Task: estimate the DFT-r2SCAN result for an O atom (bonded to 1 Ga and 2 Zn; 3.99 Å from the defect) at an O vacancy holding one H (charge -1; as H on metal; the missing O was bonded to 1 Ga and 2 Zn; nearest metals Zn at 1.8 Å, Zn at 2.1 Å, Zn at 2.7 Å, Zn at 2.7 Å and Ga at 2.9 Å) in gallium zinc oxide (amorphous, 1 Ga per 5 Zn) (remark: not checked against measurements; a learned potential made the glass; metals trap two of the electrons, and in HSE06 such forms are almost never as stable as charge +1; without the cell's charged background, about 0.2 eV higher per unit of positive charge; with the core hole its sign may differ).
Answer: initial-state O 1s core-level binding energy shift relative to the O average in the defect-free film -0.41 eV and defect-induced initial-state shift in the O 1s binding energy of the same atom 0.05 eV

Q: What does DFT-r2SCAN give for a Zn atom (bonded to 5 O; to 4 O without the defect; 2.34 Å from the defect) at interstitial H (charge +1; as a hydroxyl; nearest metals Zn at 2.3 Å, In at 2.5 Å, Zn at 2.7 Å, Zn at 2.7 Å and Zn at 2.8 Å) in indium zinc oxide (amorphous, 1 In per 3 Zn) (remark: such values missed their lab check; a learned potential made the glass; includes a lasting rearrangement of the glass)?
A: The zinc-67 quadrupolar coupling C_Q is -12.0 MHz and the quadrupole asymmetry parameter η is 0.67.

Task: estimate the scalar-relativistic LDA result for a single gas-phase pair of neutral Ni and Bi atoms (lowest-energy electronic solution found, vs. two non-interacting atoms) (remark: not checked against measurements).
Answer: E_int at R = 0.35 Å 8165.5 eV, E_int at R = 0.4 Å 5602.1 eV, E_int at R = 0.45 Å 3967.7 eV, E_int at R = 0.5 Å 2854.9 eV, E_int at R = 0.6 Å 1509.2 eV and E_int at R = 0.7 Å 842.8 eV

Q: What does DFT-r2SCAN give for an In atom (with a share of the trapped electrons; neighbours O at 2.11, 2.14, 2.16 and 2.19 Å; nearest metal In at 2.85 Å; 4.11 Å from the defect) at interstitial H (charge -1; as a hydroxyl; nearest metals Ga at 2.2 Å, In at 2.6 Å, In at 2.6 Å, Zn at 2.9 Å and In at 3.4 Å) in amorphous InGaZnO4 (cooled at 270 K/ps) (remark: such values missed their lab check, which had only other elements; a learned potential made the glass; it may ionize in a larger cell; metals trap two of the electrons, and in HSE06 such forms are almost never as stable as charge +1)?
A: The nuclear quadrupole interaction constant C_Q(¹¹⁵In) is 182 MHz and the quadrupole asymmetry parameter η is 0.25.

Q: What does r2SCAN+rVV10 give for the etch step *AlBr + HBr(g) → *AlBr-Br + H (on 1 N) (HBr splitting its H-Br bond; once the site has reacted with 1 HBr) on bare (101̄0) surface of AlN (in-plane cell area of 0.93 nm²) (remark: not checked against measurements; other bonds change too; the product isn't quite the equation's)?
A: The E_rxn (product minus isolated reactants) is -3.08 eV.

Task: estimate the r2SCAN+rVV10 on r2SCAN geometries result for an interstitial Ru impurity in hydrogenated silicon carbonitride dielectric (amorphous SiCN:H, [H] = 39 at.%) (net charge 0, mean of per-cell minimum-energy sites) (remark: not checked against measurements; the glass is a bond-switching model; the glass settled further in some cells).
Answer: E_sol vs. bulk Ru 2.17 eV and E_sol (ref. free Ru atom) -4.50 eV

Task: estimate the r2SCAN+rVV10 result for the reaction Li* + F* + 2 CO(g) → Li vacancy + LiF(CO)2(g) at a top Li atom (originally bonded to 5 F) on LiF(100) (1.18 nm² cell) (remark: not checked against measurements).
Answer: overall reaction energy, normalized per atom removed 3.42 eV

Task: estimate the LAK result for TiSi2-type titanium digermanide (r2SCAN-optimized geometry with lattice parameters a < b < c).
Answer: ρ₀λ product along a (constant mean free path approximation) 12.6 ×10⁻¹⁶ Ω m², b-axis ρ₀λ figure of merit in the constant-mean-free-path approximation 14.6 ×10⁻¹⁶ Ω m², ρ₀λ product along c (constant mean free path approximation) 15.4 ×10⁻¹⁶ Ω m² and ratio λ/⟨σ⟩ of mean free path to direction-averaged conductivity (constant λ) 14.1 ×10⁻¹⁶ Ω m²

Task: estimate the r2SCAN + SOC result for BaRh2P2 (I4/mmm) (r2SCAN structure).
Answer: ⟨vF⟩ 4.84 ×10⁵ m/s

Task: estimate the RPBE ΔSCF on r2SCAN+rVV10 geometries result for a Ga atom (bonded to 3 C, and to 2 Ru and Al of the surface) of intact adsorbed GaMe3 on bare RuAl(110) (coverage 1.00 per nm²) (remark: not checked against measurements; at best metastable, as a reacted form is lower).
Answer: core-level Ga 2p3/2 binding-energy shift (relative to Ga bonded to 3 C in gaseous GaMe3, after adding the adsorbate-free surface's work function) -2.27 eV

Task: estimate the DFT-r2SCAN result for δ-Ni₅Ga₃ (in the setting with a < b) (remark: not checked against measurements).
Answer: aa component of the squared intraband plasma frequency, (ħω_p,aa)² 20.4 eV², bb component of the squared intraband plasma frequency, (ħω_p,bb)² 13.6 eV² and squared Drude plasma frequency (ħω_p)² along c 15.8 eV²

Q: What does r2SCAN+rVV10 give for a Hf atom (in C9H24HfN3; bonded to 3 N, and to 2 Ge of the surface) of the adsorbed product of the step Hf(NEtMe)4 → Hf(NEtMe)3* + NEtMe* on clean (100) surface of germanium with p(2×2) ordering of buckled dimers (adsorption density 0.78 nm⁻²) (remark: the product may have lower forms)?
A: The Hf-N bond length (min) is 2.02 Å, the distance from Hf to its farthest bonded N neighbor is 2.31 Å, the min. Hf-Ge bond length (to surface) is 2.66 Å, the longest Hf–Ge bond length to the surface is 2.88 Å and the z − z(top heavy atom of the adsorbate-free surface) is 1.3 Å.

Q: What does harmonic transition-state theory on r2SCAN+rVV10//rev-vdW-DF2 give for the elementary step AlHF* + * → AlH* + F* on Rh(111) (remark: the same calculation in rev-vdW-DF2 missed its lab check on barriers; a bond is so stretched that an adsorbate may be little more than its pieces; the slab's lower magnetic state isn't used)?
A: The log10 of the forward rate constant in s⁻¹ at 200 °C is -13.0, the log10 of the forward rate constant in s⁻¹ at 300 °C is -8.5 and the log10 of the forward rate constant in s⁻¹ at 400 °C is -5.4.

Q: What does ωB97M-V//ωB97X-D3(BJ) give for gaseous AlCl3(C2H4) (name: trichloro(ethylene)aluminium) (remark: not checked against measurements; DFT may falsely share the charge between the ion's pieces)?
A: The adiabatic ionization potential (cation consists of loosely bound fragments) is 10.10 eV.

Task: estimate the rev-vdW-DF2//r2SCAN+rVV10 result for 2,2,6,6-tetramethyl-3,5-heptanedione (enol) adsorbed on α-cristobalite SiO2(101) with 4.9 single silanols per nm² (undissociated, 0.61 molecules/nm²) (remark: the same calculation in r2SCAN+rVV10 missed its lab check).
Answer: energy of adsorption, negative when adsorption is favorable -1.05 eV

Task: estimate the rev-vdW-DF2//r2SCAN+rVV10 result for the reaction O-H* + hexyne → O-(hexyne·H)* (hexyne = 3-hexyne) on amorphous HfO2 with 6.7 OH per nm² (1.19 nm² cell) (remark: r2SCAN+rVV10 missed its lab check on barriers; a lower path may exist; one patch of a glass that a learned potential made).
Answer: barrier height measured from the adsorbed state 1.65 eV and ΔETS (vs. separated reactants) 0.88 eV

Task: estimate the DFT-HSE06 result for an osmium substitutional on silicon (Os(Si)) in β-trisilicon tetranitride (total spin moment of 0 μB in the 0 charge state and 1 μB in the -1 charge state).
Answer: acceptor ionization energy (−1/0) 3.43 eV and (−1/0) CTL below the CBM 2.34 eV

Q: What does TASK give for missing O atom near the interface of amorphous HfO₂ with amorphous InGa₃Zn₂O₈ (0.2 Å from interface 1 in a-HfO₂, coordinated by 2 Hf and 1 In) (remark: one site in one model; shallow levels aren't counted; includes a wider rearrangement of the stack; a lower structure may be missing)?
A: The only stable charge state within the gap of amorphous InGa₃Zn₂O₈ is 2 e.

Task: estimate the r2SCAN+rVV10 result for an isolated slab with 6 metal-atom layers built from bulk ferroelectric Pca21 Hf₀.₅Zr₀.₅O₂ in the (100) orientation (polar axis c, Hf and Zr in alternate planes, 1×2 cell, bare, doped with 2 Gd for Hf and 1 O vacancy per 51 Å² cell, dopants in the middle layers) (remark: not checked against measurements; the doped film is only metastable; its sign can depend on which middle layer the dopants took).
Answer: doping-induced change in the work function difference between faces (initially higher vacuum-level face minus initially lower) -0.44 eV

Q: What does HSE06-D3(BJ)//r2SCAN+rVV10 give for trimethoxy(propyl)silane adsorbed on non-crystalline TiO₂ with 4.1 surface OH groups per square nanometer (supercell area of 1.46 nm²) (remark: not checked against measurements; one patch of a glass that a learned potential made)?
A: The adsorption energy for molecular (undissociated) adsorption, negative if favorable is -1.49 eV.

Task: estimate the transition-state theory on r2SCAN+rVV10 result for the etch step CH3Cl(g) → CH3 (on 1 Pd) + Cl (on 3 Pd) (CH3Cl breaking its C-Cl bond) on pristine Pd(111) surface (cell area 1.05 nm²) (remark: not checked against measurements; r2SCAN+rVV10's magnetism here may be an artefact).
Answer: log10 of the gas-surface reaction rate per open site in s⁻¹ at 1 Torr and 250 °C, gas phase as the initial state 2.7, log10 of the gas-surface reaction rate per open site in s⁻¹ at 1 Torr and 600 °C, gas phase as the initial state 3.4, log10 of the rate constant (s⁻¹) from the adsorbed state at 25 °C 1.3, log10 of the rate constant (s⁻¹) from the adsorbed state at 250 °C 6.5 and log10 of the rate constant (s⁻¹) from the adsorbed state at 600 °C 9.4

Q: What does transition-state theory on optB88-vdW//r2SCAN+rVV10 give for the reaction [C5H4N]* + HfCl4 → Cl* + [C5H4N]HfCl3* at a full inhibitor layer of pyridine (bound by pyridine → C5H4N* + H*; 3.8 per nm²), less one molecule per cell, on clean C54-TiSi₂(001) (in-plane cell area 1.57 nm², pressure of the gas 10 Pa) (remark: not checked against measurements; from a constrained structure, not a true saddle; the product can fall back, so it assumes a further step that takes 1 s; the slab has a lower form; the top may be a constrained point on the way into the layer; with estimated vibrations)?
A: The log₁₀ of the net reaction rate per surface site (s⁻¹) at 150 °C, side reactions ignored is -13.9, the log₁₀ of the net reaction rate per surface site (s⁻¹) at 250 °C, side reactions ignored is -13.9 and the log₁₀ of the net reaction rate per surface site (s⁻¹) at 350 °C, side reactions ignored is -13.9.

Task: estimate the DFT-HSE06 result for H interstitial near the amorphous Al₂O₃/amorphous InGaZnO₄ interface (depth of 2.1 Å in amorphous InGaZnO₄ from interface 1, 1 O neighbor(s) in charge state +1, 1 Zn neighbor(s) in charge state -1, EF = E_VBM of a-InGaZnO₄, referenced to molecular H₂) (remark: one site in one model; not checked against measurements).
Answer: formation energy (q = +1) -3.70 eV, formation energy (q = 0) 2.39 eV and formation energy (q = -1) 4.11 eV

Task: estimate the r2SCAN + transition-state theory result for oxygen vacancy in amorphous indium–gallium–zinc oxide (In:Ga:Zn atomic ratio 1:1:4) (realization no. 1 of the 156-atom cell) (remark: a learned potential made the glass; not checked against measurements).
Answer: log10 of the effective defect diffusivity in cm²/s at 100 °C, Fermi level at the conduction band minimum, including trapping at charge 0 -22.3, log10 of the effective defect diffusivity in cm²/s at 200 °C, Fermi level at the conduction band minimum, including trapping at charge 0 -17.9, log10 of the effective defect diffusivity in cm²/s at 300 °C, Fermi level at the conduction band minimum, including trapping at charge 0 -15.1 and log10 of the effective defect diffusivity in cm²/s at 400 °C, Fermi level at the conduction band minimum, including trapping at charge 0 -13.1

Task: estimate the HISS result for near-interfacial oxygen vacancy in the Si₄O₅N₂/Si(001) system (0.8 Å into the amorphous Si4O5N2 from interface 1, total charge 0, reaction: among the atoms of Si-Si + H2, a step that breaks H-H and forms Si-H and Si-H) (remark: one path at one site in one model; not checked against measurements).
Answer: ΔEIS vs. neutral site + H₂(g) 0.39 eV and EFS − E(site⁰) − E(H₂, gas) -2.11 eV

Q: What does DFT-r2SCAN give for B on Ti's site in rhombohedral BaTiO3 (R3m) (remark: this charge state isn't settled)?
A: The local magnetic moment on the B atom in charge state +2, within its PAW sphere is -0.01 μB.

Task: estimate the ωB97M-V/SMD//B3LYP-D4 result for aqueous Ta-O scission with HF as the etching species (TaO(OH)₂-OTaO(OH)₂ cluster for Ta₂O₅) (microsolvated by 3 extra waters, 1 mol/L etchant, metal binds the entering ligand first) (remark: this method missed its lab check; includes the metal's uptake of water; the metal may hold too few waters; forms with a further bridge, which can be much lower, were left out).
Answer: G_rel of the product complex (25 °C, reference: infinitely separated reactants) -83.8 kJ/mol

Q: What does PBEsol + Boltzmann transport with a constant relaxation time give for Li₂La₂Ge₃ (No. 63) (r2SCAN-relaxed structure, a < c < b) (remark: the same calculation in r2SCAN missed its lab check on Hall coefficients for a constant mean free path; a component's sign depends on the scattering that is assumed; so anisotropic that a polycrystal's value can lie far from the mean)?
A: The low-field ordinary Hall constant at 295 K for a field applied along the a direction (positive if hole-like) is 0.952 ×10⁻¹⁰ m³/C, the ordinary low-field Hall coefficient RH for B ∥ b at 295 K (negative for electrons) is 25.7 ×10⁻¹⁰ m³/C, the ordinary Hall coefficient R0 in the low-field limit (T = 295 K, H ∥ c, negative for electrons) is 43.7 ×10⁻¹⁰ m³/C and the orientation-averaged normal Hall coefficient at 295 K (low field, negative for n-type conduction) is 23.4 ×10⁻¹⁰ m³/C.

Q: What does DFT-PBEsol give for wurtzite AlN with In on 25% of the cation sites, with the dopants filling whole columns along c (stress-free, Al36In12N48 cell, single domain) (remark: the same calculation in r2SCAN+rVV10 missed its lab check)?
A: The 33 component of the piezoelectric strain tensor d is 6.0 pm/V, the 31 component of the piezoelectric strain tensor d is -2.7 pm/V, the 15 component of the piezoelectric strain tensor d is -4.3 pm/V and the d33,f of a substrate-clamped film along the c axis is 4.29 pm/V.

Q: What does r2SCAN+rVV10 give for a t-Hf₀.₅Zr₀.₅O₂ (110) slab in vacuum (P42/nmc, 6 cation layers) (orientation referred to a 3.6 Å × 3.6 Å × 5.2 Å cell, cation planes alternately Hf and Zr, 1 surface O replaced 1:1 with NH per 26 Å² on each face) (remark: not checked against measurements; it may have no barrier to the lower form; only metastable)?
A: The effective CN in cation plane 1, numbered from the surface inward and averaged over both faces is 5.0, the effective CN in cation plane 2, numbered from the surface inward and averaged over both faces is 6.5 and the effective CN in cation plane 3, numbered from the surface inward and averaged over both faces is 6.4.

Task: estimate the PBE0-D3(BJ)//ωB97X-D3(BJ) result for the product complex of the gas-phase reaction CH3CH2OH + Si(OCH3)(OSiH3)3 → CH3OH + Si(OSiH3)3(OCH2CH3) (singlet; second reactant: a molecular model of a methoxy group; surface modeled: silica) (remark: not checked against measurements).
Answer: enthalpy relative to the separated reactants at 298 K -30.5 kJ/mol

Task: estimate the r2SCAN with HSE06 band edges result for Na on Si's site in diamond cubic Si (Fd-3m).
Answer: (0/+1) CTL above the VBM 0.49 eV, donor ionization energy (0/+1) 0.65 eV, acceptor ionization energy (−1/0) 0.94 eV and (−1/0) CTL below the CBM 0.20 eV
As measured, Si (Fd-3m) has a defect level below the conduction band of 0.0315 eV (for Na, donor, electrical).